- a-Zr$_{0.55}$Y$_{0.45}$O$_{1.775}$: r2SCAN+rVV10 (remark: a learned potential made the glass) gravimetric density 5.346 g/cm^3, modulus of elasticity in tension 133.970 GPa, avg. CN of cations 6.514, average nearest-neighbor bond length 2.212 Å, formation energy per atom (E$_{form}$) -3.751 eV per atom
- amorphous Ge15Sb12Se47Te26: r2SCAN+rVV10 (remark: a learned potential made the glass; its conductivities tend to be high) minimum thermal conductivity at 300 K (Cahill-Pohl model) 0.24 W/m·K, high-temperature limit of the Cahill-Pohl minimum thermal conductivity 0.25 W/m·K, longitudinal acoustic (LA) sound velocity v$_{LA}$ 2.17 km/s, transverse elastic wave velocity 1.15 km/s
- Fe$_{0.77}$Co$_{0.1}$B$_{0.13}$ metallic glass: r²SCAN (remark: a learned potential made the glass) isochoric specific heat capacity from harmonic phonons at 500 K 0.470 J/(g K), isochoric specific heat capacity from harmonic phonons at 600 K 0.477 J/(g K)
- amorphous Ge26Sb17Se57: r2SCAN+rVV10 (remark: a learned potential made the glass) mean Born effective charge (BEC) on germanium atoms 2.29 e, mean Born effective charge (BEC) on antimony atoms 2.56 e, mean Born effective charge (BEC) on selenium atoms -1.80 e
- a-As$_{0.05}$Se$_{0.1}$S$_{0.85}$: r2SCAN+rVV10 (remark: a learned potential made the glass; this method failed its lab check; its conductivities tend to be low) vibrational thermal conductivity at 600 K in the Allen–Feldman model 0.144 W/m·K
- a-Al$_{0.55}$Ti$_{0.3}$Y$_{0.15}$O$_{1.65}$: r2SCAN+rVV10 (remark: a learned potential made the glass; this method failed its lab check; its conductivities tend to be low) vibrational thermal conductivity at 600 K in the Allen–Feldman model 1.45 W/m·K
- amorphous Si40Al31Hf29 oxynitride with 13% N: r2SCAN+rVV10 (remark: a learned potential made the glass) minimum thermal conductivity at 300 K (Cahill-Pohl model) 1.1 W/m·K, high-temperature limit of the Cahill-Pohl minimum thermal conductivity 1.2 W/m·K, longitudinal acoustic (LA) sound velocity v$_{LA}$ 5.58 km/s, transverse elastic wave velocity 3.12 km/s
- a-Ge$_{0.27}$Te$_{0.23}$Se$_{0.5}$: r2SCAN+rVV10 (remark: a learned potential made the glass) isochoric specific heat capacity from harmonic phonons at 500 K 0.277 J/(g K), isochoric specific heat capacity from harmonic phonons at 600 K 0.278 J/(g K)
- a-In$_{0.61}$Ga$_{0.26}$Sn$_{0.13}$O$_{1.57}$: r2SCAN+rVV10 (remark: a learned potential made the glass) minimum thermal conductivity at 300 K (Cahill-Pohl model) 0.94 W/m·K, high-temperature limit of the Cahill-Pohl minimum thermal conductivity 1.1 W/m·K, longitudinal acoustic (LA) sound velocity v$_{LA}$ 5.15 km/s, transverse elastic wave velocity 2.60 km/s
- amorphous In70Sn18W12 oxide: r2SCAN+rVV10 (remark: a learned potential made the glass; this method failed its lab check; its conductivities tend to be low) vibrational thermal conductivity at 100 K in the Allen–Feldman model 0.426 W/m·K, vibrational thermal conductivity at 150 K in the Allen–Feldman model 0.561 W/m·K, vibrational thermal conductivity at 200 K in the Allen–Feldman model 0.654 W/m·K, vibrational thermal conductivity at 250 K in the Allen–Feldman model 0.718 W/m·K, vibrational thermal conductivity at 400 K in the Allen–Feldman model 0.817 W/m·K, vibrational thermal conductivity at 500 K in the Allen–Feldman model 0.846 W/m·K
- amorphous La40Zr31Ti29 oxide: r2SCAN+rVV10 (remark: a learned potential made the glass) minimum thermal conductivity at 300 K (Cahill-Pohl model) 0.91 W/m·K, high-temperature limit of the Cahill-Pohl minimum thermal conductivity 1.0 W/m·K, longitudinal acoustic (LA) sound velocity v$_{LA}$ 5.19 km/s, transverse elastic wave velocity 2.62 km/s
- a-LaYO$_x$N$_y$ (La:Y = 57:43, O:N = 70:30): r2SCAN with HSE06's shift (remark: a learned potential made the glass) theoretical Tauc bandgap E$_g$ 3.042 eV, refractive index at a wavelength of 633 nm 2.297
- a-Si0.63Zn0.37Ox: r2SCAN+rVV10 (remark: a learned potential made the glass) mean Born effective charge (BEC) on oxygen atoms -1.70 e, mean Born effective charge (BEC) on silicon atoms 3.20 e, mean Born effective charge (BEC) on zinc atoms 2.00 e
- a-C-H-Si-B (32 at.% H, 15 at.% Si and 10 at.% B, balance C, 2.327 g/cc): r2SCAN+rVV10 (remark: a learned potential made the glass; this method failed its lab check; its conductivities tend to be low) thermal conductivity (Allen-Feldman, 300 K) 1.01 W/m·K, thermal diffusivity at 300 K 0.487 mm²/s
- a-Al$_{0.56}$Lu$_{0.33}$Ti$_{0.11}$O$_{1.555}$: r2SCAN+rVV10 (remark: a learned potential made the glass; this method failed its lab check; its conductivities tend to be low) vibrational thermal conductivity at 600 K in the Allen–Feldman model 1.08 W/m·K
- a-Ta$_{0.72}$W$_{0.28}$O$_{2.64}$: r2SCAN+rVV10 (remark: a learned potential made the glass) specific mass 6.76 g/cm^3
- amorphous Si95N5 at 2.297 g/cm³: r2SCAN+rVV10 (remark: a learned potential made the glass; this method failed its lab check; its conductivities tend to be low) vibrational thermal conductivity at 600 K in the Allen–Feldman model 0.843 W/m·K
- a-Al–N (50 at.% Al and 50 at.% N), molybdenum incorporated on the aluminum site (MoAl), avg. over sites: HSE (remark: this method missed its lab check in oxides; a learned potential made the glass) vertical trap level above the valence band edge for q = +3 → +2 1.08 eV, +3 → +2 charge transition level below the conduction band bottom, atoms fixed in the relaxed structure of charge state +3 2.44 eV, vertical trap level above the valence band edge for q = +2 → +1 2.02 eV, +2 → +1 charge transition level below the conduction band bottom, atoms fixed in the relaxed structure of charge state +2 1.49 eV, vertical trap level above the valence band edge for q = +1 → +2 0.22 eV, +1 → +2 charge transition level below the conduction band bottom, atoms fixed in the relaxed structure of charge state +1 3.29 eV
- a-Ge$_{0.16}$As$_{0.31}$Se$_{0.53}$: r2SCAN+rVV10 (remark: a learned potential made the glass; its conductivities tend to be high) minimum thermal conductivity at 300 K (Cahill-Pohl model) 0.27 W/m·K, high-temperature limit of the Cahill-Pohl minimum thermal conductivity 0.28 W/m·K, longitudinal acoustic (LA) sound velocity v$_{LA}$ 2.27 km/s, transverse elastic wave velocity 1.23 km/s
- a-Ge$_{0.31}$Te$_{0.56}$Se$_{0.13}$: r2SCAN+rVV10 (remark: a learned potential made the glass) isochoric specific heat capacity from harmonic phonons at 100 K 0.185 J/(g K), isochoric specific heat capacity from harmonic phonons at 150 K 0.210 J/(g K), isochoric specific heat capacity from harmonic phonons at 200 K 0.222 J/(g K), isochoric specific heat capacity from harmonic phonons at 250 K 0.228 J/(g K), isochoric specific heat capacity from harmonic phonons at 300 K 0.231 J/(g K), isochoric specific heat capacity from harmonic phonons at 400 K 0.234 J/(g K)
- a-Nb$_{0.61}$Ti$_{0.39}$O$_{2.305}$: r2SCAN+rVV10 (remark: a learned potential made the glass) optical relative permittivity ε$_{opt}$ 5.02, zero-frequency dielectric constant 26.7
- a-Si$_{0.61}$Ti$_{0.25}$Al$_{0.08}$Zr$_{0.06}$O$_{1.96}$: r2SCAN+rVV10 (remark: a learned potential made the glass; this method failed its lab check; its conductivities tend to be low) thermal conductivity (Allen-Feldman, 300 K) 0.884 W/m·K, thermal diffusivity at 300 K 0.454 mm²/s
- a-Ge$_{0.31}$Te$_{0.06}$Se$_{0.63}$: r²SCAN (remark: a learned potential made the glass) zero-frequency dielectric constant 9.439
- a-Hf$_{0.48}$Nb$_{0.22}$La$_{0.2}$Ti$_{0.1}$O$_{2.01}$: r2SCAN+rVV10 (remark: a learned potential made the glass) isochoric specific heat capacity from harmonic phonons at 100 K 0.144 J/(g K), isochoric specific heat capacity from harmonic phonons at 150 K 0.213 J/(g K), isochoric specific heat capacity from harmonic phonons at 200 K 0.267 J/(g K), isochoric specific heat capacity from harmonic phonons at 250 K 0.306 J/(g K), isochoric specific heat capacity from harmonic phonons at 300 K 0.335 J/(g K), isochoric specific heat capacity from harmonic phonons at 400 K 0.372 J/(g K)